HSE predicts that the (110) surface of RbNa2Bi (Fm-3m) (16.9 Å film) has a specific surface energy of 0.25 J m-2.

rVV10 gives a SrO(10$\bar{1}$1) slab (P6$_3$/mmc, hexagonal) (film thickness 14.9 Å) (remark: doubtful: it includes the strain energy of another functional's geometry) a specific surface energy of 1.17 J m-2.